First-principles data

We ran r2SCAN-D4/SMD//B3LYP-D4 with no outer waters on the aqueous conversion of [MoOF(OH)3]⁻ (distorted square pyramidal, doublet) to [MoOF(OH)3(H2O)]⁻ (octahedral, doublet) (balanced with H2O(l)) (remark: not checked against measurements) and found that its standard free energy change ΔG° at 25 °C is 15.8 kJ mol⁻¹. When MoH2* dissociation to MoH* + H* at the (110) surface of molybdenum is calculated with optB88-vdW//rev-vdW-DF2 (remark: the same calculation in rev-vdW-DF2 missed its lab check), the transition-state energy relative to the adsorbed reactant is 0.29 eV. When an isolated F⁰–Ta⁰ atom pair (ΔE = E_pair − ΣE_atom, lowest electronic state identified) is calculated with scalar-relativistic CCSD(T) (remark: not checked against measurements; lacks spin-orbit coupling, which matters here), the energy relative to the separated atoms at R = 0.8 Å is 161.4 eV, the energy relative to the separated atoms at R = 0.9 Å is 93.41 eV, the energy relative to the separated atoms at R = 1 Å is 53.96 eV, the energy relative to the separated atoms at R = 1.1 Å is 30.13 eV, the energy relative to the separated atoms at R = 1.2 Å is 15.21 eV and the energy relative to the separated atoms at R = 1.3 Å is 5.854 eV. We ran r2SCAN meta-GGA on a Zn atom (bonded to 4 O; 2.73 Å from the defect) at an O vacancy holding one H (charge -1; as H on metal; the missing O was bonded to 2 In and 1 Zn; nearest metals In at 1.8 Å, In at 1.8 Å, Zn at 2.0 Å, Ga at 3.0 Å and Ga at 3.4 Å) in amorphous InGaZnO4 quenched at 3 K/ps (remark: not checked against measurements; a learned potential made the glass; metals trap two of the electrons, and in HSE06 such forms are almost never as stable as charge +1; without the cell's charged background, about 0.2 eV higher per unit of positive charge; with the core hole its sign may differ) and found that its initial-state ΔBE(Zn 1s) vs. the Zn mean in the defect-free film is 0.05 eV and its ΔEB(Zn 1s, initial state) with respect to the same site in the defect-free cell is -0.31 eV. We ran r2SCAN meta-GGA on a stack of Al2O3 on In0.5Ga0.5As(110) (interface 2, the lower (110) face of In0.5Ga0.5As against Al2O3) (remark: one small model of the interface; the alloy is an ordered stand-in; the same calculation in HSE06 missed its lab check) and found that its valence band discontinuity, Ev(In0.5Ga0.5As) − Ev(amorphous Al2O3) is 2.63 eV and its conduction band offset (CBO) of amorphous Al2O3 relative to In0.5Ga0.5As, positive if the amorphous Al2O3 CBM is higher is 1.56 eV. We ran HSE06 hybrid DFT on the V_O+H complex in a-InGaO with In:Ga = 3:1 (4-In environment, 3-site mean) (remark: a learned potential made the glass; not checked against measurements; leaves out levels buried in the valence band; some of its traps are shallow in r2SCAN, and may ionise in a larger cell) and found that its Ed − EC (filled KS defect level), q = -1 is -0.36 eV. When the etch step (*Si)2(*SiCl)SiCl + HCl(g) → (*Si)(*SiCl)SiCl2 + *SiH (HCl breaking the Si-Si back bond; biaxially strained by +2%) on dimerized Si(100)-(2×1) with one terminal Si-Cl bond per dimer atom (A_cell = 1.23 nm²) is calculated with rev-vdW-DF2//r2SCAN+rVV10 (remark: r2SCAN+rVV10 missed its lab check on barriers), the activation energy from the adsorbed state is 1.34 eV, the transition state energy ETS referenced to the free reactants is 1.19 eV, the reverse barrier is 1.18 eV and the Ea,overall (largest value of later-state energy minus earlier-state energy) is 1.34 eV. We ran HSE06 on r2SCAN geometries on an O atom (bonded to 1 In and 2 Zn at 1.92 to 2.05 Å) in In-Zn-O in the amorphous phase (In:Zn at. ratio 1:1) (defect-free quenched configuration #2) (remark: such values missed their lab check; a learned potential made the glass) and found that its ¹⁷O quadrupole coupling C_Q (eQV_zz/h) is 6.03 MHz. When the Mo interstitial in sapphire (Al2O3) (charge 0, atom: O with 4 Al at 1.85 to 2.16 Å and 1 Mo at 2.19 Å, 2.2 Å from the defect) is calculated with r2SCAN ΔSCF (remark: such values missed their lab check), the O 1s binding energy shift with respect to the pristine bulk is -0.36 eV, the initial-state contribution to the O 1s core-level shift relative to the perfect crystal is 0.06 eV and the final-state relaxation contribution to the O 1s BE shift from the perfect-lattice value is -0.42 eV. We ran r2SCAN meta-GGA on an O atom (bonded to 3 In and 2 Zn; to 2 In and 2 Zn without the defect; 3.72 Å from the defect) at an O vacancy holding one H (charge -1; as H on metal; the missing O was bonded to 3 In and 1 Zn; nearest metals In at 1.7 Å, Zn at 2.0 Å, Zn at 2.2 Å, Zn at 2.7 Å and Zn at 3.0 Å) in In-Zn-O in the amorphous phase (In:Zn at. ratio 1:3) (remark: such values missed their lab check; a learned potential made the glass; it may ionize in a larger cell; metals trap two of the electrons, and in HSE06 such forms are almost never as stable as charge +1) and found that its ¹⁷O quadrupole coupling C_Q (eQV_zz/h) is -1.39 MHz and its ηQ is 0.54. We ran r2SCAN on r2SCAN+rVV10 geometries on an N atom (in N2; bonded to N) of reacted N2O (split into N2 (on Ru) and O (on Al and Ru)) on clean RuAl(110) surface (at a coverage of 1.00/nm²) (remark: other products may be lower) and found that its ground-state partial charge on N from Bader analysis is 0.31 e, its Bader charge of N with the core hole (hole charge included) is -0.65 e and its change in adsorbate Bader electron population from the ground state to the core-hole state (overestimates electron transfer) is 0.99. We ran TASK on interstitial H atom in the vicinity of the a-Al2O3/a-InGa3Zn2O8 interface (z = 2.4 Å into a-Al2O3 (z = 0 at interface 2), nearest bonded atoms 1 O at q = +1 and 2 Al at q = -1) (remark: one site in one model; shallow levels aren't counted) and found that its charge state stable throughout the band gap of amorphous InGa3Zn2O8 is 1 e. When the reaction [CH3S]* + Hf(NMe2)4 → NMe2* + [CH3S]Hf(NMe2)3 (Hf(NMe2)4 = tetrakis(dimethylamido)hafnium) at a full inhibitor layer of methanethiol (bound by MeSH → CH3S* + ½ H2; 6.1 per nm²) on Cu(111) (clean surface) (lateral cell area 1.48 nm², under 10 Pa of gas) is calculated with transition-state theory on optB88-vdW//r2SCAN+rVV10 (remark: not checked against measurements; a lower path may exist; an unconfirmed saddle; the separated products may be too high; with estimated vibrations), the log10 of the net turnover frequency in s⁻¹ at 150 °C, neglecting competing reactions is -24.7, the log10 of the net turnover frequency in s⁻¹ at 250 °C, neglecting competing reactions is -21.0 and the log10 of the net turnover frequency in s⁻¹ at 350 °C, neglecting competing reactions is -18.5. We ran HSE06 hybrid DFT on Gd on Ga's site in alpha-Ga2O3 (space group R-3c) (remark: a charge may not be stable; the carriers may be the host's own; the host's gap may be too narrow; 4f levels left out) and found that its (+2/+1) CTL above the VBM is 0.40 eV and its (+2/+1) CTL below the CBM is 4.24 eV. We ran r2SCAN+rVV10 on the reaction P=O + H2O → P(OH)-OH of one molecule with one P=O bond in glassy phosphosilicate network of composition Si32P4O74 with 0.125 P atoms per Si (at one 1.45 Å bond picked for a low transition state and for a low product, with the attacked P bonded to 4 O, and the double bond's O to 1 P) (remark: not checked against measurements; the glass is a bond-switching model) and found that its initial-state energy (molecule next to the bond) referenced to the free gas and the bare glass is -0.40 eV. When the gas-phase ion-pair formation e⁻ + HfF3 → HfF2⁺ + F⁻ + e⁻ is calculated with B2GP-PLYP-D3(BJ)//ωB97X-D3(BJ) (remark: not checked against measurements), the thermodynamic energy threshold E_thr at 0 K is 11.02 eV. We ran DFT (PBEsol) on As at the N position in β-Si3N4 (N sublattice (6h), net defect charge +2, As off-site after relaxation, effectively an interstitial with an adjacent vacancy) and found that its interatomic distance from As to its 3rd nearest Si among the neighbours of As and of its original site is 2.77 angstrom and its stretching constant k(As–Si) for the 3rd nearest Si among atoms neighboring As or its starting site is 3.9 eV/Å². We ran r2SCAN meta-GGA on an O atom (bonded to 3 Ga; 2.68 Å from the defect) at an O vacancy holding two H (charge 0; as two H on metals; the missing O was bonded to 3 Ga; nearest metals Ga at 1.8 Å, Ga at 2.0 Å, Ga at 2.4 Å, Ga at 2.8 Å and Zn at 3.2 Å) in amorphous In-Ga-Zn-O (In:Ga:Zn = 1:4:1) (remark: such values missed their lab check; a learned potential made the glass) and found that its ¹⁷O quadrupole coupling C_Q (eQV_zz/h) is 5.06 MHz and its ηQ is 0.48. We ran r2SCAN+rVV10 on the reaction Hf(OCH3)* + F* + Si(CH3)3(OCH3)(g) → Hf(OCH3)2* + SiF(CH3)3(g) at a top Hf atom (originally bonded to 5 F and 1 O) on amorphous HfO2 surface with an F coverage of 6.7 nm⁻² (1.19 nm² slab cell) (remark: not checked against measurements; one patch of a glass that a learned potential made; the surface is metastable, as it has a lower form) and found that its reaction energy of ligand uptake is -0.48 eV. We ran r2SCAN+rVV10 on a surface Ir atom (bonded to H and 9 Ir, and to Si of the adsorbate; 1.1 Å below the adsorbate-free surface's top heavy atom; one of 2 alike) beside reacted SiH3Cl (split into ClSi (on Ir and O), 2 × H (on Ir) and OH (with O from the slab, with no bond to the surface)) on O-covered Ir(111) (0.25 ML, fcc sites, 2×2) (at a coverage of 0.98/nm²) (remark: other products may be lower) and found that its d(Ir–H) is 1.60 angstrom, its minimum bond distance r_min(Ir–Ir) is 2.71 angstrom, its Ir-Ir bond length (max) is 2.82 angstrom and its d(Ir–Si_ads) is 2.35 angstrom. We ran B2GP-PLYP-D3(BJ)//ωB97X-D3(BJ) on HC3N(g) dissociating to NCC(g) and CH(g) (parent molecule: cyanoacetylene) (remark: not checked against measurements) and found that its D_0 is 9.36 eV. We ran LAK + Landauer transport on the Σ21 (541)[-111] symmetric tilt grain boundary in bcc W (remark: the same calculation in r2SCAN missed its lab check) and found that its RA product is 1.61 fΩ m², its average electron reflection coefficient is 53.5 % and its Landauer G/A is 0.3317 ×10¹⁵ S/m². When Fe on Ga's site in wurtzite GaN (space group P63mc) (neutral, 5 unpaired electrons, 1e20 defects/cm³, averaged over directions) is calculated with r2SCAN + T-matrix and Boltzmann transport (remark: this method missed its lab check; leaves out scattering by the defect's spin or reorientation), the κ_lat at 300 K with boundary scattering (L = 20 nm) is 20.7 W/mK, the κ_lat at 300 K with boundary scattering (L = 100 nm) is 57.6 W/mK and the κ_lat at 300 K with boundary scattering (L = 1000 nm) is 132 W/mK. We ran r2SCAN-D4/SMD//B3LYP-D4 with no outer waters on the aqueous equilibrium [Cr(H2O)6]³⁺ + HO2⁻ ⇌ [Cr(HO2)(H2O)5]²⁺ + H2O (ligand, in any protonation state: peroxide) (remark: the same calculation in ωB97M-V/SMD missed its lab check; the method's mean absolute error on like measurements is 8.8 log units) and found that its log10 of the stability constant at 25 °C is 25.6.